DFT results

Formula & Space group & System & Method & Result & expt. \\
\hline
Pb$_{3}$SSe$_{2}$ & C2/c & - & DFT (PBEsol) & softest optical mode frequency at q = 0 (negative if unstable) 34.92 1/cm & - \\
BiY$_{2}$O$_{2}$ & I4/mmm & - & PET-OMat-S (machine-learned potential) & softest optical mode frequency at q = 0 (negative if unstable) 58.64 1/cm & - \\
In3GaSb4 & P-4m2 & - & DFT (r2SCAN) & softest optical mode frequency at q = 0 (negative if unstable) 38.49 1/cm & - \\
K$_{3}$FrBr$_{4}$ & Cmmm & on the lattice of FrK3Cl4 & HISS+SOC & softest optical mode frequency at q = 0 (negative if unstable) 24.96 1/cm & - \\
Ga$_{2}$ScLa & P4/mmm & - & BEEF-vdW & softest optical mode frequency at q = 0 (negative if unstable) 103.7 1/cm & - \\
Hf$_{2}$NbSiC$_{4}$ & P3m1 & on the lattice of NbTi2SiC4 & MACE-MPA-0 (machine-learned potential) & softest optical mode frequency at q = 0 (negative if unstable) 17.37 1/cm & - \\
AlB2-type zirconium boride & - & +1% biaxial strain in the (10-10) plane & vdW-DF-cx & softest optical mode frequency at q = 0 (negative if unstable) 439.6 1/cm & - \\
Ga$_{2}$InY$_{3}$La$_{3}$Ge$_{3}$ & C2 & +1.5% biaxial strain in the (001) plane & DFT (PBEsol) & softest optical mode frequency at q = 0 (negative if unstable) 64.32 1/cm & - \\
MnV$_{3}$Ti$_{2}$ & R-3m & - & hybrid DFT (HSE06) & softest optical mode frequency at q = 0 (negative if unstable) 176.2 1/cm & - \\
Ni$_{2}$Ti & Fd-3m & +1.6% uniaxial strain along [001], other dimensions held & hybrid DFT (HSE06) & softest optical mode frequency at q = 0 (negative if unstable) -77.03 1/cm & - \\
AgNa$_{2}$Br$_{3}$ & Immm & on the lattice of Na2AgCl3 & DFT (PBEsol) & softest optical mode frequency at q = 0 (negative if unstable) 32.92 1/cm; average high-frequency dielectric constant 4.140; orientationally averaged refractive index in the long-wavelength limit 2.035 & - \\
Sr2YAuO6 & Fm-3m & on the lattice of Ba2YAuO6 & DFT (PBEsol) & softest optical mode frequency at q = 0 (negative if unstable) -151.6 1/cm; average high-frequency dielectric constant 5.377; orientationally averaged refractive index in the long-wavelength limit 2.319; Δn (n$_{e}$ − n$_{o}$) 0.000 & - \\
Mg$_{4}$GeTe$_{3}$S$_{2}$ & Cm & - & DFT (PBEsol) & softest optical mode frequency at q = 0 (negative if unstable) -84.45 1/cm & - \\
HfTeH$_{2}$ & R3m & - & vdW-DF-cx & softest optical mode frequency at q = 0 (negative if unstable) 134.7 1/cm & - \\
GaAgMg$_{2}$Se$_{4}$ & I-42m & +2.25% shear strain between [100] and [001] & DFT (r2SCAN) & softest optical mode frequency at q = 0 (negative if unstable) 46.95 1/cm; average high-frequency dielectric constant 5.530; orientationally averaged refractive index in the long-wavelength limit 2.352 & - \\
InRh$_{2}$Sc & Fm-3m & - & MACE-MPA-0 (machine-learned potential) & softest optical mode frequency at q = 0 (negative if unstable) 153.7 1/cm & - \\
InLaF$_{6}$ & Fm-3m & - & DFT (PBEsol) & softest optical mode frequency at q = 0 (negative if unstable) 20.98 1/cm; average high-frequency dielectric constant 2.077; orientationally averaged refractive index in the long-wavelength limit 1.441; Δn (n$_{e}$ − n$_{o}$) 0.000 & - \\
ZrHf$_{2}$Se$_{2}$Te$_{4}$ & P3m1 & -1.6% uniaxial strain along [11-20] & r2SCAN+D3(BJ) & softest optical mode frequency at q = 0 (negative if unstable) 16.92 1/cm & - \\
LaSc2NSe2 & P-3m1 & - & MACE-MPA-0 (machine-learned potential) & softest optical mode frequency at q = 0 (negative if unstable) 81.87 1/cm & - \\
InTe & P-3m1 & - & HSE06+D3 & softest optical mode frequency at q = 0 (negative if unstable) 32.70 1/cm & - \\
potassium acid fluoride & R-3m & - & DFT (r2SCAN) & softest optical mode frequency at q = 0 (negative if unstable) 135.3 1/cm; average high-frequency dielectric constant 1.669; orientationally averaged refractive index in the long-wavelength limit 1.292; Δn (n$_{e}$ − n$_{o}$) 0.044 & KHF2 (I4/mcm): refractive index = 1.352 (at 589 nm, middle principal value) \\
AlGa$_{2}$Mg$_{4}$Ba & P4/mmm & - & DFT (PBEsol) & softest optical mode frequency at q = 0 (negative if unstable) 79.46 1/cm & - \\
AgRhMo$_{6}$ & Pm-3 & - & PET-OMat-S (machine-learned potential) & softest optical mode frequency at q = 0 (negative if unstable) 89.55 1/cm & - \\
HgPb$_{2}$STe$_{2}$ & Imm2 & - & MACE-MPA-0 (machine-learned potential) & softest optical mode frequency at q = 0 (negative if unstable) -46.86 1/cm & - \\